Computed values

## Ca2CdN2 (I4/mmm)
r²SCANh results
calculated band gap: 0.88 eV